{"compound": "CaMgH4", "space_group": "No. 109", "method": "GGA-PBE", "remark": "doubtful: it includes the strain energy of another functional's geometry", "ΔH_mix relative to MgH2 (P42/mnm) and CaH2 (P42/mnm) [meV per atom]": 17.86}